{"formula": "intermetallic Co₂PtPd", "sg": "No. 123", "case": "+1% uniaxial strain along [001]", "xc": "AM05", "N(E) within ~0.2 eV of E_F [states/eV per atom]": 1.189, "spin polarisation in the vicinity of the Fermi level [%]": -71.31, "largest on-site spin moment [μ_B]": 1.891}
{"formula": "LaB₄C₄", "sg": "No. 187", "case": "+2.4% biaxial strain in the (0001) plane", "xc": "AM05", "N(E) within ~0.2 eV of E_F [states/eV per atom]": 0.444}
{"formula": "ruthenium iridium palladium germanide Ru₄IrPdGe₂", "sg": "No. 115", "xc": "HSE03", "N(E) within ~0.2 eV of E_F [states/eV per atom]": 0.428}
{"formula": "ScMnPt4", "sg": "F-43m", "xc": "rMS-RPBEl", "N(E) within ~0.2 eV of E_F [states/eV per atom]": 0.626, "spin polarisation in the vicinity of the Fermi level [%]": -33.61, "largest on-site spin moment [μ_B]": 4.292}